[LDA] BaSrPI (R3m, #160), (11-20) slab, 4.6 Å slab (remark: doubtful: it includes the strain energy of another functional's geometry): E_surf = 0.57 J m-2